Computed values

compound	space group	theory	result
Tl3Bi3Te2Se4	P-3m1	HSE06	calculated band gap 0.50 eV
SmBiV2O8	I-4m2	r2SCAN	static dielectric constant 26.2
potassium hexachlorotantalate(V) (KTaCl6)	R-3	r2SCAN+rVV10	magnetization M 0.00 Bohr magnetons per atom
Sn6SiO8	F-43m	r2SCAN+rVV10	E_form -1.72 eV atom⁻¹